Computed values

Compound & Symmetry & Case & Method & Remark & Conduction-band effective mass [m_e] & experiment \\
\hline
La₂YAlO₆ & C2/m & - & r²SCAN+rVV10 & - & 1.15 & - \\
BaSrHf₂O₆ & Pmm2 & (100) biaxial strain, ε = +1% & PBE+rVV10L & - & 0.49 & - \\
Sn₂HfTiO₆ & Amm2 & - & LAK & doubtful & 1.24 & - \\
montroydite (HgO) & Pnma & +2.25% shear strain between [001] and [100] & r²SCAN+D3(BJ) & doubtful & 1.06 & - \\
GeSi2N4 & P21/m & +1.6% biaxial strain in the (001) plane & PBE+D3 & doubtful & 0.48 & - \\
MoW3S6Se2 & Cm & +0.8% uniaxial strain along [001] & PBE+D3(BJ) & doubtful & 0.53 & - \\
GaAlSe3 & Cm & - & PBE+D3(BJ) & - & 0.17 & - \\
MgSnO₂ & P4mm & - & LDA & - & 0.51 & - \\
HFeO₂ & P1̄ & under 6 GPa & PBEsol & doubtful & 4.68 & - \\
ZrGeSi₂O₈ & P3m1 & lattice fixed to that of TiGeSi₂O₈ & AM05 & - & 0.79 & - \\
3R-tungsten disulfide & R3m & (0001) biaxial strain, ε = -2.25% & PBE+D3(BJ) & - & 0.46 & - \\
HfZr₃O₈ & R3̄m & - & PBE & - & 0.89 & - \\
GaSBr & Pmmn & - & PBEsol & doubtful & 0.64 & - \\
Ge4S2SeTe & Pm & +2% biaxial strain in the (001) plane, other dimensions held & LDA & - & 0.18 & - \\
HgZnSiSe₄ & I4̄ & - & MS2 & - & 0.17 & - \\
rutile TiO2 & P42/mnm & at 6 GPa & PW91 & doubtful & 0.85 & TiO2 (anatase, I41/amd) at ambient pressure: electron mass = 1 m_e (smallest effective mass, slightly oxygen-deficient) \\
CoGa₂O₄ (cobalt gallate) & Fd3̄m & - & PBEsol & doubtful & 1.96 & - \\
CdHgZn₂S₄ & P3m1 & - & PBEsol & - & 0.09 & - \\
Mo₄SSe₇ & Cm & - & GFN1-xTB (tight binding) & doubtful: it relaxed to a cell whose proportions differ from the given one's by over 8% & 1.04 & - \\
KSbO₂ & R3̄m & - & rev-vdW-DF2 & doubtful: the gap is so narrow that the bands may be inverted & 0.37 & - \\
alpha-cristobalite silica & - & uniaxial strain ∥ [110]: -1% & PBEsol & - & 0.54 & SiO2 (amorphous): electron mass = 0.5 m_e (film, tunnelling effective mass, thermally grown thin oxide, Fowler-Nordheim tunnelling) \\
NaTlO & P6₃mc & (0001) biaxial strain, ε = +1% & r2SCAN & - & 0.29 & - \\
demicheleite-(Br) (bismuth sulfobromide) & - & (010) biaxial strain, ε = +2% & PBE+D3(BJ) & - & 0.39 & - \\
InAlO₃ & R3c & - & BLYP+D3 & - & 0.30 & - \\